Calculated properties

At the DFT (r2SCAN) level, HgTi₁₁Ge₁₁WO₄₈ (Amm2) shows a formation energy of -2.42 eV/atom.